Computed values

monoclinic Ni₈PtPdCo₂ (space group C2/m)
functional: r2SCAN meta-GGA
volume: 11.5 Å³ per atom

orthorhombic Bi₃Zn₄Ba₂P (space group C222)
functional: SOGGA
volume: 24.9 Å³ per atom

tetragonal Mg₂SeTe (space group P4/mmm)
functional: rev-vdW-DF2
volume: 24.4 Å³ per atom

Li7O2Cl3 (space group I4/mmm)
functional: vdW-DF3-opt1
volume: 12.3 Å³ per atom

ZnAlPSe (space group R3m), +1.6% biaxial strain in the (0001) plane
functional: r2SCAN meta-GGA
volume: 21.9 Å³ per atom

monoclinic CaSr₃Ba₂O₆ (space group C2/m)
functional: r2SCAN meta-GGA
volume: 18.0 Å³ per atom

orthorhombic AgLaSi₂ (space group Cmcm)
functional: SevenNet-0 (machine-learned potential)
volume: 20.6 Å³ per atom

tetragonal Sn₂NiRuNb₂ (space group I-42d)
functional: r2SCAN meta-GGA
volume: 18.7 Å³ per atom

Mn2CoIn (space group F-43m), -1.5% biaxial strain in the (111) plane
functional: DFT (PBEsol)
remark: not the ground state
volume: 13.6 Å³ per atom

monoclinic IrCdRbBr₄Cl₂ (space group C2)
functional: r2SCAN meta-GGA
volume: 32.9 Å³ per atom

hexagonal Al₃AsSb₂ (space group P6₃mc)
functional: DFT-LDA
volume: 26.3 Å³ per atom

SrMgAg2 (space group R-3m)
functional: HISS
volume: 27.2 Å³ per atom